aqueous [Bi(H2PO4)2(H2O)4]⁺ ion, pentagonal pyramidal, singlet, ligand bound by 2 phosphoryl O, protonated at phosphoryl O ×4; ligand, in any protonation state: phosphate
functional: B3LYP-D4/C-PCM with 12 explicit outer waters
average distance from bismuth to the bound phosphoryl oxygen: 2.285 Å
mean Bi–O(aqua) distance: 2.496 Å
number of hydrogen bonds donated to outer-sphere water molecules: 8
nHB accepted from outer-shell waters: 5

breaking of the Y-O bond in a cluster model of Y2O3, Y(OH)F(H2O)-OY(OH)2(H2O), on reaction with OH⁻ in the aqueous phase, hydrolytic pathway, 1 M etchant, 3 added explicit waters
functional: LC-ωPBE-D3(BJ)/SMD//B3LYP-D4
remark: this method missed its lab check; the metal has fewer neighbors than in many solids, so may react far more easily than its film; the metal may hold too few waters; ωB97M-V's barriers on metals are below measured ones; forms with a further bridge, which can be much lower, were left out
Gibbs energy of activation at 25 °C taken as the largest increase from the reactants or any preceding minimum: 33.4 kJ mol⁻¹
log10 of the Eyring rate constant per bond (s⁻¹) at 25 °C and 1 M etchant: 6.9

amorphous phase of In-Ga-Zn-O with 3:1:1 cation stoichiometry, O atom (bonded to 1 In and 2 Ga; to 2 In and 2 Ga without the defect; 2.99 Å from the defect) at an O vacancy holding two H (charge 0; as two H on metals; the missing O was bonded to 2 In and 1 Ga; nearest metals In at 1.8 Å, Ga at 2.0 Å, In at 2.9 Å, Zn at 3.1 Å and In at 3.3 Å)
functional: HSE06 on r2SCAN geometries
remark: such values missed their lab check; a learned potential made the glass; includes a lasting rearrangement of the glass
nuclear quadrupole coupling constant C_Q of ¹⁷O: 5.42 MHz

layered hexagonal (held flat) ZnO with Na on 8.33% of the cation sites and In on 8.33% of the cation sites, stress-free, one quasi-random Zn40Na4In4O48 cell
functional: r2SCAN meta-GGA
remark: not checked against measurements
ΔE vs. wurtzite (B4): 70.0 meV per formula unit

aqueous cleavage of the B-O bond of [BF3-OSiH3]⁻ (a cluster model of borosilicate glass) by water (helped by H3PO4), 3 extra explicit H2O, [etchant] = 1 M, direct route, no adduct
functional: PBE0-D3(BJ)/SMD//B3LYP-D4
remark: this method missed its lab check
Gibbs energy change ΔG for forming the prereaction complex from the separated reactants at 25 °C: 8.9 kJ mol⁻¹
ΔG(TS) relative to separated reactants (B–O formation, B–O scission, H transfer, 25 °C): 130.5 kJ mol⁻¹
ΔG(separated reactants → product complex) at 25 °C: 15.2 kJ mol⁻¹

Mn diffusion along the (11-21)[1-100] symmetric tilt grain boundary in hcp Ru
functional: DFT (PBEsol)
remark: the same calculation in r2SCAN missed its lab check
Em of the substitutional Mn–Ru vacancy pair along [1-100]: 1.28 eV
Em of the substitutional Mn–Ru vacancy pair along [11-2-6]: 1.28 eV

MgCl2(10-14) surface, top Mg atom (originally bonded to 5 Cl) carrying 1 SMe2, cell area 1.56 nm²
functional: r2SCAN+rVV10
Bader charge on Mg: 1.73 e
total Bader charge on the ligands: 0.02 e
displacement of the Mg atom toward the vacuum: 0.34 Å
shortest bond length between the Mg atom and the surface: 2.43 Å
number of surface bonds retained by the Mg atom: 5

β-Si3N4(0001) with 6.0 OH and 6.0 NH per nm², recoil ejection of H from the surface, kick along the outward normal to the H atom, which has 1 H-N bond to the surface and lies 0.69 Å below the highest atom, 1.50 nm² cell at 0 K
functional: r2SCAN+rVV10 on r2SCAN geometries
remark: not checked against measurements
vertical dissociation energy for removing a neutral hydrogen atom at fixed geometry: 4.89 eV

Ta2N in P-31m, trigonal, Rh interstitial (Rh_i)
functional: optB86b-vdW on r2SCAN geometries
remark: not checked against measurements; a lower, disordered structure isn't counted
dissolution energy of Rh, referenced to bulk Rh: 5.39 eV

interstitial C near the interface of SiO2 on Si(001) (model 2), 1.3 Å into the Si from interface 1, bonded to 3 Si at charge +1, bonded to 3 Si at charge -2, Fermi level at the VBM of Si, against graphite
functional: r2SCAN meta-GGA
remark: one site in one model; not checked against measurements
ΔHf (q = 0): 2.08 eV
ΔHf (q = -1): 3.14 eV

amorphous In-Zn oxide (In:Zn = 1:5), O atom (bonded to 4 Zn; 2.97 Å from the defect) at an O vacancy (charge 0; the missing O was bonded to 4 Zn; nearest metals Zn at 1.7 Å, Zn at 1.7 Å, Zn at 1.8 Å, Zn at 2.4 Å and Zn at 3.2 Å)
functional: LAK on r2SCAN geometries
remark: such values missed their lab check; a learned potential made the glass
nuclear quadrupole coupling constant C_Q of ¹⁷O: -1.36 MHz

MoP in P-6m2, hexagonal, cadmium impurity atoms dissolved, Δμi ≤ 0 and vacancy E_f ≥ 0 as the only bounds on the rich limits, no limits from other compounds
functional: optB86b-vdW on r2SCAN geometries
remark: the same calculation in r2SCAN missed its lab check; this route is in doubt
equilibrium Ea for Mo-vacancy-assisted diffusion from the ground-state site, Mo-rich: 7.08 eV
equilibrium activation energy Q for diffusion via Mo vacancies in the P-rich limit, measured from its lowest-energy site: 4.49 eV

Au in Fm-3m, cubic, N_i diffusion, rate-limiting transition state for 3D diffusion, N adjacent to 6 Au
functional: r2SCAN meta-GGA
ħω of N (softer of two modes perpendicular to the path, fixed host): 57 meV
higher vibrational energy ħω of N perpendicular to the migration path (host atoms fixed): 57 meV

breaking of the Ti-O bond in a cluster model of TiO2, Ti(OH)2F-OTi(OH)3, on reaction with HF2⁻ in the aqueous phase, 3 extra explicit H2O, [etchant] = 1 M, incoming ligand coordinates to the metal first
functional: LC-ωPBE-D3(BJ)/SMD//B3LYP-D4
remark: this method missed its lab check; includes the metal's uptake of water; the metal may hold too few waters; forms with a further bridge, which can be much lower, were left out
Gibbs energy change ΔG for forming the prereaction complex from the separated reactants at 25 °C: 0.0 kJ mol⁻¹
free energy of the Ti–F bond-forming transition state TS1 relative to the isolated reactants at 25 °C: 10.9 kJ mol⁻¹
G_rel(TS2) at 25 °C (Ti–F bond making, isolated reactants = 0): -16.1 kJ mol⁻¹
relative Gibbs energy of TS3 (Ti-O scission, 25 °C, separated reactants = 0): -9.9 kJ mol⁻¹

reaction Ni(CH2CHCH2)(Cp)* → Ni(cyclo[CCHCHCHCH])(CH2CHCH2)* + H* on Al/Ni-terminated NiAl(110) precovered with 22.4 Ni per nm², A = 0.94 nm²
functional: r2SCAN+rVV10//rev-vdW-DF2
remark: the same calculation in rev-vdW-DF2 missed its lab check on clean surfaces' barriers; the surface itself rearranges; may include the slab's own magnetism; the program warned about an electronic state; an adsorbate's ring lies on the surface, and has nearly left its metal; an adsorbed state may be short-lived; the barrier may be too high, as the path starts above the reactants' lowest state; only an estimate, as no saddle converged
forward barrier Ea,fwd, referenced to the adsorbed reactant: 0.77 eV

CuAu-I ordered InGaAs2 in P-4m2, Au on Ga's site, In and Ga in alternate (001) planes (the real alloy is mostly random), charge 0, atom: Ga with 4 As at 2.43 to 2.49 Å, 4.3 Å from the defect
functional: r2SCAN ΔSCF
remark: such values missed their lab check, which had only other elements; one k-point can split like atoms by about 0.3 eV
initial-state component of the gallium 2p XPS chemical shift, referenced to the defect-free host: -0.13 eV

the gas-phase protolysis Al(C2H5)2Cl + HCl → Al(C2H5)Cl2 + C2H6
functional: transition-state theory with Eckart tunneling on CCSD(T)//ωB97X-D3(BJ)
remark: the same calculation in ωB97M-V missed its lab check on rates
base-10 logarithm of the limiting high-pressure rate constant k∞ in cm³ molecule⁻¹ s⁻¹ at 100 °C: -14.6
base-10 logarithm of the limiting high-pressure rate constant k∞ in cm³ molecule⁻¹ s⁻¹ at 200 °C: -14.3
base-10 logarithm of the limiting high-pressure rate constant k∞ in cm³ molecule⁻¹ s⁻¹ at 300 °C: -14.1
base-10 logarithm of the limiting high-pressure rate constant k∞ in cm³ molecule⁻¹ s⁻¹ at 400 °C: -13.9

interstitial H in amorphous InGaZnO4 (cooled at 270 K/ps), 168-atom sample no. 3
functional: r2SCAN + transition-state theory
remark: a learned potential made the glass; the activation energy is too high, to judge by measurements
log₁₀(D₀ / cm² s⁻¹) for charge state +1, 100–400 °C: -1.1

O vacancy close to the GaN(0001)/Al2SiO5 interface, 4.8 Å into amorphous Al2SiO5 from interface 2 (N face, (000-1), of GaN), site bonded to 3 Al, EF at the GaN VBM, relative to O2 molecules
functional: r2SCAN meta-GGA
remark: one site in one model; includes a wider rearrangement of the stack; not converged with the cell's size; a lower structure may be missing; not checked against measurements
ΔHf (q = +2): -0.51 eV

a single Ge adatom on monolayer h-BN
functional: DFT (PBEsol)
remark: not checked against measurements
E_ads (vs. isolated atom, negative = bound): -0.689 eV

Ni3Si in Pm-3m, cubic, one Ar atom captured by the Ni monovacancy, 11 Ni and 1 Si around Ar, one Si relocated from its own site to the Ni sublattice, vacancy creation counted, references Ar(g) and pure Ni
functional: PBEsol on rescaled r2SCAN geometries
remark: not checked against measurements
solution energy without ZPE correction: 8.50 eV
solution energy with zero-point vibrational energy (ZPVE) evaluated at the r2SCAN level: 8.54 eV

Ta in Im-3m, cubic, Br_i diffusion
functional: r2SCAN+rVV10 + harmonic transition-state theory on rescaled r2SCAN geometries and vibrations
remark: not checked against measurements; most of the impurity would be trapped at vacancies, so a measured diffusivity would be lower
log₁₀ D (D in m²/s) at 100 °C: -16.5
log₁₀ D (D in m²/s) at 400 °C: -12.2
log₁₀ D (D in m²/s) at 800 °C: -10.3
Arrhenius activation energy Ea of diffusion at 400 °C: 0.71 eV
log₁₀ of the diffusivity prefactor in m²/s at 400 °C: -6.9

elementary step SiH3Cl* → SiH2Cl* + H* on the Co/Si-terminated CoSi(100) surface precovered by 3.2 Me-amd nm⁻², 1.56 nm² cell, Me-amd: N,N'-dimethylacetamidinate
functional: RPBE//rev-vdW-DF2
remark: the surface itself rearranges; the layer rearranges into a higher form than its reference, and a lower one may exist; it may split as it lands; the layer has a lower arrangement that the search missed; the reactant is unbound in this method, so this means little
forward barrier Ea,fwd, referenced to the adsorbed reactant: 0.25 eV

cyclo[CH(SiCl)CHCHCHCH] adsorbed on Si-terminated HfSi(210) (axes b < c < a)
functional: optB88-vdW//rev-vdW-DF2
remark: the same calculation in rev-vdW-DF2 missed its lab check
formation energy with HCl(g), SiH4(g), CH4(g) and H2(g) as reference species: 3.29 eV

clean m-HfO2(-111), one impact of a neutral 50 eV Ne atom, 0 K slab, normal-incidence trajectory whose line lies 0.80 Å from O 1.2 Å under the top and 1.59 Å from Hf 1.2 Å under the top
functional: r2SCAN meta-GGA
remark: not checked against measurements; one trajectory, not a mean
post-impact energy change, relaxed slab holding the Ne plus departed species at rest, referenced to the pristine slab plus free projectile: 3.77 eV

Br-substituted a-Al2O3 (initially bare, 2.7 O nm⁻² replaced, 2 Br for each), reaction O(surface) + 2 HBr(g) → 2 Br(surface) + H2O(g), cell area 1.11 nm²
functional: r2SCAN+rVV10
remark: not checked against measurements; a rebuilt layer, which a real surface needn't reach; one patch of a glass that a learned potential made
integral reaction energy at this coverage, averaged from zero coverage: -1.45 eV
interval-averaged reaction energy (coverage from 0.9/nm² to the current coverage): -1.09 eV

Al(CH3)3Cl adsorbed on Al-terminated D023-ZrAl3(110)
functional: RPBE//rev-vdW-DF2
remark: the same calculation in rev-vdW-DF2 missed its lab check
reaction energy to form it from solid aluminum and gaseous CH4, HCl and H2: 0.64 eV

amorphous In-Zn-O with In:Zn = 1:2, 24 In atoms, pristine, quenched model 3
functional: r2SCAN meta-GGA
remark: not checked against measurements; a learned potential made the glass
std dev of initial-state ΔBE(In 1s) over atomic sites: 0.25 eV
minimum minus mean In 1s binding energy in the initial-state approximation: -0.56 eV
maximum ΔEB(In 1s) (initial-state, relative to the atoms' mean): 0.42 eV

intermediate in the aqueous cleavage of the Ge-O bond of GeH(GeH3)2-OH (a cluster model of germanium) by acid hydrolysis with H3O⁺, 3 further explicit waters, etchant at 1 mol/L, associative path; at this point: adduct
functional: ωB97M-V/SMD//B3LYP-D4
Ge-O Wiberg bond order (bond to the leaving group): 0.48
IAO-derived charge of the germanium center: 0.51 e
IAO charge q(O) of the leaving atom: -0.69 e

zinc-blende BP, Ba-for-B substitution (Ba_B), each chemical potential set to the energy per atom of the pure element
functional: HSE06 hybrid DFT
remark: not converged with the cell's size; not checked against measurements
formation energy E_f of the defect with charge +1 for a Fermi level at the top of the valence band: 8.70 eV

SiO2 on Si0.75Ge0.25(001) coherently strained to Si, Si dangling bond (backed by two Si and one Ge, a centre of the Pb family) near the interface, 0.9 Å into the Si0.75Ge0.25 from interface 1, total charge 0, reaction: Si-H + NH3 → Si-NH2 + H2
functional: r2SCAN+rVV10 + transition-state theory with a kT/h prefactor
remark: one path at one site in one model; not checked against measurements
log10 kf (kf in s⁻¹, ZPE-corrected) at 125 °C: -3.9
log10 kf (kf in s⁻¹, ZPE-corrected) at 400 °C: 3.2
decadic logarithm of the ZPVE-corrected rate constant of the reverse reaction in s⁻¹ at 125 °C: -4.1
decadic logarithm of the ZPVE-corrected rate constant of the reverse reaction in s⁻¹ at 400 °C: 3.1

zinc-blende GaP in F-43m, cubic, Hf-for-Ga substitution (Hf_Ga), charge -1, spin 1, about C3v symmetry, nucleus: Hf with 4 P at 2.48 to 2.49 Å, part of the defect and with the most spin
functional: HSE06 hybrid DFT
remark: hardly checked against measurements for such a metal; the orbital term is left out, and may be large; the isotropic part lacks core polarization
smallest-magnitude principal value of the ¹⁷⁷Hf hyperfine tensor: -10.8 MHz
intermediate-magnitude principal value of the ¹⁷⁷Hf hyperfine tensor: -10.8 MHz
¹⁷⁷Hf A-tensor eigenvalue of largest magnitude: -13.0 MHz